Crystal & Space group & Case & Functional & Result \\
\hline
Al$_{2}$N$_{3}$Ti$_{5}$ & R$\bar{3}$m & - & DFT (r2SCAN) & shear modulus of elasticity 132 GPa; Young's modulus of elasticity 320 GPa \\
GeSn & R$\bar{3}$m & - & HSE06 with spin-orbit coupling & abs(E$_{node}$ − E$_{F}$) for the nearest Weyl or Dirac node (HSE06) 0.04 eV; momentum-space separation Δk of the Weyl nodes nearest the Fermi energy from HSE06 0.00 Å⁻¹; min. E$_{g}$ on a sphere around the nearest Weyl/Dirac node (HSE06) 0.082 eV; log₁₀ of the HSE06 free-electron density n (cm⁻³) at 300 K 17.5 \\
InO$_{12}$Rh$_{4}$Y$_{3}$ & Pmc2$_{1}$ & - & DFT (r2SCAN) & D$_{calc}$ 7.23 g/cm³; E$_{compound}$ − E$_{competing}$ phases 18 meV atom⁻¹; E$_{coh}$ 5.67 eV per atom \\
Ba$_{2}$Bi$_{2}$Ca & Pnma & temperature: 300 & Boltzmann equation in r2SCAN+rVV10 & isotropically averaged lattice contribution to the thermal conductivity at 300 K (vdW-corrected r2SCAN) 0.44 W/m·K; lattice thermal conductivity along the least conductive direction at 300 K (BTE, r2SCAN) 0.33 W/m·K; κ$_{L}$ anisotropy (max/min) at 300 K from the r²SCAN phonon BTE 1.69; ⟨Γ/ω⟩ (phonon BTE, r2SCAN, 300 K) 3.50 %; wave-like tunneling fraction of the lattice thermal conductivity at 300 K from the Boltzmann transport equation with r2SCAN 25.00 % \\